Q: What does PBEsol give for orthorhombic Al5CoIrTa (No. 25)?
A: The Debye temperature ΘD from the average sound velocity is 432.9 K.

Q: What does PBEsol give for orthorhombic RhV (No. 51)?
A: The Debye temperature ΘD from the average sound velocity is 445.7 K.

Q: What does PBEsol give for CuAl3As2Te2 (P-4m2)?
A: The Debye temperature ΘD from the average sound velocity is 295.5 K.

Q: What does r²SCAN give for orthorhombic Ni4Si3Ti (No. 35)?
A: The Debye temperature ΘD from the average sound velocity is 447.7 K.